{"formula": "S diffusion along the Σ5 (210)[001] symmetric tilt grain boundary in fcc Ir", "xc": "PBEsol", "remark": "the same calculation in r2SCAN missed its lab check", "energy barrier for migration along [001] of the pair formed by S on an Ir site and an Ir vacancy [eV]": 1.62, "energy barrier for migration along [1-20] of the pair formed by S on an Ir site and an Ir vacancy [eV]": 2.00, "Em(S_i) along [001], interstitial or interstitialcy [eV]": 1.19, "Em(S_i) along [1-20], interstitial or interstitialcy [eV]": 1.66}